DFT results

| compound | symmetry | system | theory | remark | calculated bandgap energy [eV] |
|---|---|---|---|---|---|
| CuPt-ordered Ga0.5Al0.5As | - | - | DFT-r2SCAN | - | 1.11 |
| trigonal WSnS3Se | P3m1 | - | DFT-HSE06 | doubtful: the step to a band edge, which was taken from another method's bands, may not hold here | 0.34 |
| tetragonal ordered GaSb0.5P0.5As | I-4m2 | on the lattice of Ga2AlPAs2 | WC | - | 0.00 |
| rhombohedral YAlO3 | R32 | +2% biaxial strain in the (0001) plane | DFT-PBE | - | 3.78 |
| Sc2InN3 | P-3m1 | - | PW91+SOC | - | 1.04 |
| LiAsO2 | P3m1 | - | DFT (LDA) | - | 1.59 |
| trigonal Hf5MoC4 | P-3m1 | at 2 GPa | DFT-PBEsol | - | 0.00 |
| monoclinic Ni2PAsS2 | P21 | - | DFT-r2SCAN | - | 0.00 |